compound	space group	case	theory	remark	result
alpha-quartz SiO₂	P3₂21	vacancy–C complex (Vac_Si–C_Si), charge 0, C1 symmetry, atom: the defect's O, with 2 O as neighbours	r²SCAN	may depend on the cell's size and k-points	Einstein frequency along the stiffest axis (all other atoms fixed) 690 1/cm; Einstein wavenumber along the intermediate principal axis (all other atoms fixed) 534 1/cm; single-atom vibrational frequency in the softest direction with all other atoms frozen 311 1/cm
wurtzite GaN	P6₃mc	H–B complex (Hᵢ–B_Ga), charge +1, Cs symmetry, atom: the defect's B, with 3 N and 1 H as neighbours	r²SCAN	-	Einstein frequency along the stiffest axis (all other atoms fixed) 801 1/cm; Einstein wavenumber along the intermediate principal axis (all other atoms fixed) 795 1/cm; single-atom vibrational frequency in the softest direction with all other atoms frozen 671 1/cm
monoclinic HfO₂	-	S–C complex (S_O–C_O), charge +2, at a 3-fold site of O, C1 symmetry, atom: the defect's C, with 1 O, 1 S and 2 Hf as neighbours	r²SCAN	the structure may be metastable in r2SCAN	Einstein frequency along the stiffest axis (all other atoms fixed) 762 1/cm; Einstein wavenumber along the intermediate principal axis (all other atoms fixed) 573 1/cm; single-atom vibrational frequency in the softest direction with all other atoms frozen 514 1/cm
β-Si₃N₄	-	P–Hf complex (P_Si–Hf_Si), charge +1, C1 but nearly Cs symmetry, atom: the defect's P, with 4 N as neighbours	r²SCAN	-	Einstein frequency along the stiffest axis (all other atoms fixed) 667 1/cm; Einstein wavenumber along the intermediate principal axis (all other atoms fixed) 637 1/cm; single-atom vibrational frequency in the softest direction with all other atoms frozen 628 1/cm
C	Fd-3m	N on C's site, charge 0, C3v symmetry, atom: the defect's N, with 3 C as neighbours	r²SCAN	-	Einstein frequency along the stiffest axis (all other atoms fixed) 948 1/cm; Einstein wavenumber along the intermediate principal axis (all other atoms fixed) 933 1/cm; single-atom vibrational frequency in the softest direction with all other atoms frozen 749 1/cm
4H-SiC	P63mc	C on Si's site next to F on C's site, 4H polytype, charge -1, Cs symmetry, atom: the defect's F, with 1 Si as neighbours	r²SCAN	-	Einstein frequency along the stiffest axis (all other atoms fixed) 647 1/cm; Einstein wavenumber along the intermediate principal axis (all other atoms fixed) 322 1/cm; single-atom vibrational frequency in the softest direction with all other atoms frozen 187 1/cm
β-Ga2O3	C2/m	Al on Ga's site next to interstitial H, charge +1, at a 6-fold site of Ga, Cs symmetry, atom: the defect's H, with 1 O as neighbours	r²SCAN	-	Einstein frequency along the stiffest axis (all other atoms fixed) 3507 1/cm; Einstein wavenumber along the intermediate principal axis (all other atoms fixed) 997 1/cm; single-atom vibrational frequency in the softest direction with all other atoms frozen 572 1/cm
diamond-cubic Ge	-	H–P complex (Hᵢ–P_Ge), at the measured lattice, charge 0, C3v symmetry, atom: the defect's H, with 1 Ge as neighbours	r²SCAN	the structure may be metastable in r2SCAN	Einstein frequency along the stiffest axis (all other atoms fixed) 1756 1/cm; Einstein wavenumber along the intermediate principal axis (all other atoms fixed) 770 1/cm; single-atom vibrational frequency in the softest direction with all other atoms frozen 769 1/cm
anatase (TiO₂)	-	H–H complex (Hᵢ–Hᵢ), charge +2, C2h symmetry, atom: one of the defect's two H, with 1 O as neighbours	r²SCAN	-	Einstein frequency along the stiffest axis (all other atoms fixed) 3472 1/cm; Einstein wavenumber along the intermediate principal axis (all other atoms fixed) 903 1/cm; single-atom vibrational frequency in the softest direction with all other atoms frozen 745 1/cm
diamond cubic Si	Fd3̄m	F at an interstitial site (Fᵢ), charge -1, Td symmetry, atom: the defect's F, with 10 Si as neighbours	PBEsol at r2SCAN's lattice	may depend on the cell's size and k-points	Einstein frequency along the stiffest axis (all other atoms fixed) 181 1/cm
alpha-Al₂O₃	R3̄c	P on the Al site (P_Al), charge +2, C3 symmetry, atom: the defect's P, with 6 O as neighbours	RPBE at r2SCAN's lattice	-	Einstein frequency along the stiffest axis (all other atoms fixed) 558 1/cm
bixbyite In2O3	Ia-3	Si on In's site, charge +1, S6 symmetry, atom: the defect's Si, with 6 O as neighbours	r²SCAN	further local modes may be missing	Einstein frequency along the stiffest axis (all other atoms fixed) 428 1/cm; Einstein wavenumber along the intermediate principal axis (all other atoms fixed) 427 1/cm; single-atom vibrational frequency in the softest direction with all other atoms frozen 393 1/cm
w-AlN	-	O at an interstitial site (Oᵢ), charge -2, C3v symmetry, atom: the defect's O, with 3 Al as neighbours	r²SCAN	-	Einstein frequency along the stiffest axis (all other atoms fixed) 683 1/cm; Einstein wavenumber along the intermediate principal axis (all other atoms fixed) 673 1/cm; single-atom vibrational frequency in the softest direction with all other atoms frozen 518 1/cm
molybdenite (MoS₂)	P6₃/mmc	H–C complex (Hᵢ–C_S), 2H polytype, at the measured lattice, charge -1, C3v symmetry, atom: the defect's C, with 1 H and 3 Mo as neighbours	r²SCAN	-	Einstein frequency along the stiffest axis (all other atoms fixed) 1048 1/cm; Einstein wavenumber along the intermediate principal axis (all other atoms fixed) 574 1/cm; single-atom vibrational frequency in the softest direction with all other atoms frozen 570 1/cm
Si2N2O	Cmc21	B on Si's site, charge -1, C1 symmetry, atom: the defect's B, with 1 O and 3 N as neighbours	r²SCAN	-	Einstein frequency along the stiffest axis (all other atoms fixed) 761 1/cm; Einstein wavenumber along the intermediate principal axis (all other atoms fixed) 723 1/cm; single-atom vibrational frequency in the softest direction with all other atoms frozen 710 1/cm
B4 ZnO	-	N–Li complex (N_O–Li_Zn), charge -1, C3v symmetry, atom: the defect's Li, with 3 O and 1 N as neighbours	r²SCAN	-	Einstein frequency along the stiffest axis (all other atoms fixed) 459 1/cm; Einstein wavenumber along the intermediate principal axis (all other atoms fixed) 457 1/cm; single-atom vibrational frequency in the softest direction with all other atoms frozen 321 1/cm